With r²SCAN, we obtain for Cd1 N1 Zr2 (space group No. 63) a bulk modulus of 133 GPa.